{"formula": "C8H14N4O4S2Zn", "sg": "C2/c", "xc": "r²SCAN+rVV10", "Zn 3d orbital occupancy per atom": 10, "VBM-referenced center of mass of the occupied Zn 3d partial DOS [eV]": -5.02, "C 2p orbital occupancy per atom": 2.4, "VBM-referenced center of mass of the occupied C 2p partial DOS [eV]": -5.49, "O 2p orbital occupancy per atom": 4.8, "VBM-referenced center of mass of the occupied O 2p partial DOS [eV]": -3.36}